Computed values

At the r2SCAN+rVV10 level, LiBaAs (P-6m2) shows a mean phonon frequency (Li) of 341 cm-1, a mean phonon frequency (Ba) of 80 cm-1 and a mean phonon frequency (As) of 116 cm-1. According to r2SCAN + spin-orbit coupling, valence-band holes in Sc$_{4}$Zr$_{3}$O$_{12}$ (P1) (remark: The holes are so heavy that they may hop rather than move in bands, which the calculation assumes) has a Seebeck coefficient at 300 K (doping 1e+18 per cm³) of 731 μV/K, a Seebeck coefficient at 300 K (doping 1e+19 per cm³) of 532 μV/K, a Seebeck coefficient at 300 K (doping 1e+20 per cm³) of 334 μV/K and a Seebeck coefficient at 300 K (doping 1e+21 per cm³) of 134 μV/K.